ScYN2 [Pmm2]; PET-OMat-S (machine-learned potential); arithmetic mean of the Voigt and Reuss shear moduli: 127.8 GPa; Hill-averaged Young's modulus: 306.7 GPa; VRH Poisson's ratio: 0.199; polycrystalline longitudinal sound velocity: 8.168 km/s; polycrystalline transverse sound velocity: 5.005 km/s; θD from the mean sound velocity: 696.6 K